interstitial silicon near the interface of SiO2 on Si3N4, in a-Si3N4, 2.3 Å from interface 1, nearest neighbours 2 N (q = +2) and 1 N + 3 Si (q = -2) by hybrid DFT (HSE06) (remark: one site in one model; its rebonding leaves an atom further out short of a bond; this method missed its lab check; includes rebonding) => vertical level above valence band of amorphous Si3N4 (charge +1 to 0) 2.34 eV, vertical level above valence band of amorphous Si3N4 (charge 0 to +1) 0.16 eV, relaxation energy after the vertical transition (charge 0 to +1) 2.37 eV, mass-weighted displacement ΔQ between the charge states (+1/0) 26.4 amu^½ Å